Formula, Space group, Case, Theory, Remark, Result
Hg7Se2Te5, Cm, "neutral Va_{Se} defect (site 1 of 2), 42-atom supercell", hybrid DFT (HSE06), -, computed gap between filled and empty levels 0.082 eV
CdI2-type SnSe2, -, "vanadium replacing tin, 25% V doping", r2SCAN+D3(BJ), "doubtful: the moment doesn't fit the electron count, so bands are partly filled on this k-mesh", computed gap between filled and empty levels 0.000 eV
Mo2SSe2Te, P3m1, "Bi_{Te} defect, 1 out of 4", hybrid DFT (HSE06), -, computed gap between filled and empty levels 0.000 eV
rhombohedral β-CuCNS, -, "Se_{C} defect, 25% Se doping", CAM-B3LYP, -, computed gap between filled and empty levels 3.789 eV
Ag3AsS4, Pmn21, -, GW (G0W0@PBEsol), -, computed gap between filled and empty levels 0.959 eV
BaCaZnBi2, Cmc21, "Sn substituting for Bi (8-fold site), 1 in 12", hybrid DFT (HSE06), -, computed gap between filled and empty levels 0.000 eV
BaFeS2O8, P-3, "neutral Va_{O} defect (4-fold site), 36-atom supercell", hybrid DFT (HSE06), -, computed gap between filled and empty levels 4.087 eV; net spin moment of the cell 12 μB; largest spin moment on one atom 3.591 μB
Ca2Ta2O7, Fd-3m, "Ag_{Ca} defect, 1 out of 8", DD-RSH-CAM, -, computed gap between filled and empty levels 3.031 eV; net spin moment of the cell 1 μB; largest spin moment on one atom 0.494 μB
Ca2CoCuN2, Pmmm, "Ni substituting for Co, 1 in 4", optPBE-vdW, "doubtful: the moment doesn't fit the electron count, so bands are partly filled on this k-mesh", computed gap between filled and empty levels 0.000 eV
Al7P6As, R3m, "neutral Va_{P} defect (site 5 of 6), 56-atom supercell", hybrid DFT (HSE06), -, computed gap between filled and empty levels 0.000 eV
NaSe, P63/mmc, "Cl_{Se} defect, 1 out of 16", DD-r2SCANH, -, computed gap between filled and empty levels 1.263 eV; net spin moment of the cell 1 μB; largest spin moment on one atom 0.619 μB
Sb2VO5, P-1, "Bi_{Sb} defect, 1 out of 8", RS-DDH, -, computed gap between filled and empty levels 3.150 eV; net spin moment of the cell 0.000 μB; largest spin moment on one atom 0.998 μB